First-principles data

Within PBEsol, the band of the torsion of OH bonded to Si (mixed with the bend of OH bonded to Hf and Si; one mode per cell) at the reacting site before the step O-H* + (O)2HfCl2* → (O)3HfCl* + HCl (earlier: HfCl4 binds at O-H and loses Cl as HCl, then the grafted group loses Cl as HCl to another O-H) on SiO2 (amorphous, surface OH: 4.1 nm⁻²) (slab model with a cell area of 1.5 nm²) (remark: such values missed their lab check in r2SCAN+rVV10; one small patch, and a learned potential made the glass) is found to have a harmonic wavenumber of 509 cm-1.
Within PBEsol at r2SCAN's lattice, the complex formed by a carbon atom occupying a silicon lattice site and a germanium atom occupying a silicon lattice site (CSi–GeSi) in beta-Si3N4 [#176] (charge 0, Cs symmetry, local vibrational mode: the highest of 4, mostly of atoms other than the defect's C, in a phonon gap) (remark: its lab check passed, but had no case like this) is found to have a harmonic wavenumber of 810 cm-1.
Within PBEsol at r2SCAN's lattice, the complex formed by nitrogen on the oxygen site and an oxygen-site vacancy (NO–VO) in sinoite (Si2N2O) (charge -1, Cs symmetry, local vibrational mode: the highest of 2, an asymmetric Si-N-Si stretch) (remark: its lab check passed, but had no case like this; the structure may be metastable in r2SCAN) is found to have a harmonic wavenumber of 1258 cm-1.
Within RPBE at r2SCAN's lattice, the complex formed by an oxygen atom occupying a nitrogen lattice site and hydrogen in an interstitial position (O_{N}–H_{i}) in GaN (charge 0, Cs symmetry, local vibrational mode: the 3rd highest of 4) is found to have a harmonic wavenumber of 1096 cm-1.
Within rev-vdW-DF2, the band of the rock of CH3 bonded to Si (the highest in wavenumber of 3 such; 3 modes per cell) at the reacting site after the step Si-H* + SiMe3(NMe2) → Si-SiMe3* + HNMe2 on H–Si(111) (one Si–H bond per surface Si) (slab model with a cell area of 1.2 nm²) (remark: the product may have lower forms) is found to have a harmonic wavenumber (intensity-weighted mean) of 834 cm-1.
The complex formed by an arsenic atom occupying a silicon lattice site and carbon on the silicon site (AsSi–CSi) in 4H-SiC (4H polytype, charge +1, C1 symmetry, local vibrational mode: the 2nd highest of 6 found about its light atoms, mostly of atoms other than the defect's C, in a phonon gap) was studied in HSE06 at r2SCAN's lattice (remark: its lab check passed, but had no case like this; the defect has a further local mode, which wasn't calculated), where its harmonic wavenumber equals 722 cm-1.
Within RPBE at r2SCAN's lattice, the complex formed by a silicon atom occupying a hafnium lattice site and hydrogen in an interstitial position (Si_{Hf}–H_{i}) in ferroelectric orthorhombic HfO2 (charge -1, C1 symmetry, local vibrational mode: the 2nd highest of 6, a bend or wag of H across its bond to Si) is found to have a harmonic wavenumber of 946 cm-1.
The complex formed by a nitrogen atom occupying an oxygen lattice site and a scandium-site vacancy (NO–VSc) in C-type Sc2O3 (charge +2, C1 symmetry, local vibrational mode: the highest of 3) was studied in RPBE at r2SCAN's lattice (remark: its lab check passed, but had no case like this), where its harmonic wavenumber equals 1283 cm-1.
Within RPBE at r2SCAN's lattice, the complex formed by an yttrium atom occupying an aluminum lattice site and hydrogen in an interstitial position (Y_{Al}–H_{i}) in alpha-Al2O3 (charge +1, C1 symmetry, local vibrational mode: the 3rd highest of 3, a bend or wag of H across its bond to O) (remark: its lab check passed, but had no case like this; may lie within the host's longitudinal optical band) is found to have a harmonic wavenumber of 908 cm-1.
Hydrogen in an interstitial position (H_{i}) in monoclinic HfZrO4 [#7] (polar orthorhombic phase, Hf and Zr in alternate (001) planes, charge +1, C1 symmetry, local vibrational mode: the highest of 3, mainly a stretch of O-H) was studied in HSE06 at r2SCAN's lattice, where its harmonic wavenumber equals 3643 cm-1.
Within ωB97X-D3(BJ), gaseous Re(O)H (name: hydridooxorhenium) (remark: a ground state's spin is unsure) is found to have a harmonic wavenumber (mode 1 of 3 in ascending order) of 622 cm-1, a harmonic wavenumber (mode 2 of 3 in ascending order) of 1098 cm-1 and a harmonic wavenumber (mode 3 of 3 in ascending order) of 2066 cm-1.
The band of the Ge-H stretch of GeH bonded to four Ge (one mode per cell) at the reacting site after the step GeH3* → GeH* + H2(g) (at two bonded surface atoms (Ge-GeH3 and Ge-H)) on H-terminated Ge(110) (apart from the reaction site) (slab model with a cell area of 1.4 nm²) was studied in PBEsol (remark: the product may have lower forms), where its harmonic wavenumber equals 1964 cm-1.
gaseous BeCl2⁻ (doublet, anion of: beryllium dichloride) was studied in ωB97X-D3(BJ), where its harmonic wavenumber (mode 1 of 3 in ascending order) equals 192 cm-1, its harmonic wavenumber (mode 2 of 3 in ascending order) equals 503 cm-1 and its harmonic wavenumber (mode 3 of 3 in ascending order) equals 709 cm-1.
Within HSE06 at r2SCAN's lattice, a silicon atom occupying a zinc lattice site (SiZn) in ZnO (charge +2, C3v symmetry, local vibrational mode: the highest of 3, 2-fold degenerate) (remark: its lab check passed, but had no case like this) is found to have a harmonic wavenumber of 849 cm-1.
Within ωB97X-D3(BJ), gaseous Au(N2) (name: (dinitrogen)gold) is found to have a harmonic wavenumber (mode 1 of 3 in ascending order) of 38 cm-1, a harmonic wavenumber (mode 2 of 3 in ascending order) of 74 cm-1 and a harmonic wavenumber (mode 3 of 3 in ascending order) of 2489 cm-1.
Within ωB97X-D3(BJ), gaseous PHCl2⁻ (doublet, anion of: dichlorophosphine) is found to have a harmonic wavenumber (mode 1 of 6 in ascending order) of 40 cm-1, a harmonic wavenumber (mode 2 of 6 in ascending order) of 183 cm-1, a harmonic wavenumber (mode 3 of 6 in ascending order) of 211 cm-1, a harmonic wavenumber (mode 4 of 6 in ascending order) of 249 cm-1, a harmonic wavenumber (mode 5 of 6 in ascending order) of 984 cm-1 and a harmonic wavenumber (mode 6 of 6 in ascending order) of 2487 cm-1.
gaseous Ru(O)H⁻ (triplet, anion of: hydridooxoruthenium) was studied in ωB97X-D3(BJ) (remark: a ground state's spin is unsure), where its harmonic wavenumber (mode 1 of 3 in ascending order) equals 556 cm-1, its harmonic wavenumber (mode 2 of 3 in ascending order) equals 886 cm-1 and its harmonic wavenumber (mode 3 of 3 in ascending order) equals 1872 cm-1.